First-principles data

crystal  symmetry  case  theory  remark  result
TaNi3  Pm-3m  -  rev-vdW-DF2  -  D(E) averaged from about 0.2 eV below to about 0.2 eV above EF 2.052 states/eV per atom; average band velocity magnitude at EF 1.347 10⁵ m/s
TaVGe  Imma  -  N12  -  D(E) averaged from about 0.2 eV below to about 0.2 eV above EF 0.737 states/eV per atom
ScAuGe  P63mc  under uniaxial strain of +1% in the [11-20] direction  PBEsol  -  D(E) averaged from about 0.2 eV below to about 0.2 eV above EF 0.307 states/eV per atom; Drude ħω_p (rms average over x, y and z) 1.504 eV; bulk resistivity × MFP, directional mean 74.12 10⁻¹⁶ Ω m²; energy difference ΔE with respect to the unstrained lattice 0.728 meV/atom; longitudinal stress in uniaxial tension (+) or compression (−) 1.282 GPa
La4Mg3Ga  R-3m  P = 2 GPa  HSE06  -  D(E) averaged from about 0.2 eV below to about 0.2 eV above EF 0.835 states/eV per atom
SiSn  R-3m  under uniaxial strain of +0.5% in the [0001] direction  LAK  -  D(E) averaged from about 0.2 eV below to about 0.2 eV above EF 0.160 states/eV per atom; average band velocity magnitude at EF 4.437 10⁵ m/s
ReNi5  Cmmm  -  LDA  -  D(E) averaged from about 0.2 eV below to about 0.2 eV above EF 0.990 states/eV per atom
In3Te4  R-3m  -  rev-vdW-DF2  -  D(E) averaged from about 0.2 eV below to about 0.2 eV above EF 0.224 states/eV per atom
CaAuMnSi2  I-4m2  -  r²SCAN+rVV10  -  D(E) averaged from about 0.2 eV below to about 0.2 eV above EF 0.290 states/eV per atom; spin polarization near the Fermi level -5.61 %; largest on-site spin moment 3.829 μ_B
GaAl2Sb3  Immm  -  WC  -  D(E) averaged from about 0.2 eV below to about 0.2 eV above EF 0.354 states/eV per atom
ScNiCoIn  F-43m  -  rev-vdW-DF2+SOC  -  D(E) averaged from about 0.2 eV below to about 0.2 eV above EF 0.635 states/eV per atom; largest on-site spin moment 0.749 μ_B; maximum absolute m_orb over all atomic sites 0.055 μ_B
Ta2P3  P-6m2  on the lattice of Mo2P3  rev-vdW-DF2  -  D(E) averaged from about 0.2 eV below to about 0.2 eV above EF 0.564 states/eV per atom
V2RhSi2  P4/mbm  in the Ti2RhSi2 lattice  PBEsol  -  D(E) averaged from about 0.2 eV below to about 0.2 eV above EF 0.720 states/eV per atom; spin polarization near the Fermi level 29.45 %; largest on-site spin moment 0.667 μ_B
VB  Pnma  -  HSE06  -  D(E) averaged from about 0.2 eV below to about 0.2 eV above EF 0.183 states/eV per atom
Ti3Ge  Pm-3m  -  r²SCAN  -  D(E) averaged from about 0.2 eV below to about 0.2 eV above EF 1.030 states/eV per atom; Drude ħω_p (rms average over x, y and z) 3.477 eV; bulk resistivity × MFP, directional mean 13.52 10⁻¹⁶ Ω m²
MgTi5  P-6m2  -  r²SCAN+SOC  -  D(E) averaged from about 0.2 eV below to about 0.2 eV above EF 0.872 states/eV per atom
SrSiSn3  Fmm2  in the SrAlSn3 lattice  rev-vdW-DF2  doubtful: this method may have relaxed the cell to another structure than the given one  D(E) averaged from about 0.2 eV below to about 0.2 eV above EF 0.414 states/eV per atom